DFT results

Within r2SCAN, monoclinic PdCuSe$_{4}$ (No. 10) is found to have an average volume per atom of 21.6 Å³ per atom.
orthorhombic copper(III) oxide (Cu$_{2}$O$_{3}$) (No. 43) was studied in r2SCAN, where its average volume per atom equals 9.8 Å³ per atom.
monoclinic CuInSeS (No. 6) (2 + 2 superlattice) was studied in BEEF-vdW, where its average volume per atom equals 24.1 Å³ per atom.
Within EAM (force field), monoclinic Fe$_{3}$CoPdPt (No. 10) (2 + 2 superlattice) is found to have an average volume per atom of 12.4 Å³ per atom.
Y2Co3RuSi2Ge2 (Pmm2) (1 + 1 superlattice) was studied in PBEsol, where its average volume per atom equals 15.3 Å³ per atom.
Within PET-OMat-S (machine-learned potential), tetragonal HfNiAuSi$_{2}$ (No. 119) is found to have an average volume per atom of 15.3 Å³ per atom.
Within MACE-MPA-0 (machine-learned potential), monoclinic MnCrB$_{2}$ (No. 13) (2 + 2 superlattice) is found to have an average volume per atom of 8.1 Å³ per atom.
Y4CdAuZn2 (Pmm2) (1 + 1 superlattice) was studied in MACE-MPA-0 (machine-learned potential), where its average volume per atom equals 24.0 Å³ per atom.
trigonal Ru$_{3}$P$_{2}$ (No. 164) was studied in r2SCAN, where its average volume per atom equals 13.8 Å³ per atom.
monoclinic CsKCAs$_{2}$ (No. 12) (2 + 2 superlattice) was studied in PET-OMAD-S (machine-learned potential), where its average volume per atom equals 35.2 Å³ per atom.
Within PBEsol, tetragonal MgSnSe$_{2}$ (No. 123) (3 + 3 superlattice) is found to have an average volume per atom of 23.7 Å³ per atom.
Co8FeAg (P2/m) (1 + 1 superlattice) was studied in MACE-MPA-0 (machine-learned potential), where its average volume per atom equals 11.8 Å³ per atom.